When a free-standing (-111) slab of monoclinic (P21/c) Hf0.5Zr0.5O2 with 6 cation layers (Hf and Zr in alternate planes, bare, doped with 1 Y for Hf and 1 interstitial H per 44 Å² cell, dopants in the second cation layer) is calculated with PBEsol on r2SCAN+rVV10 geometries (remark: the same calculation in r2SCAN+rVV10 missed its lab check), the E_seg (vs. film center, negative = favorable) is 0.012 eV per Y.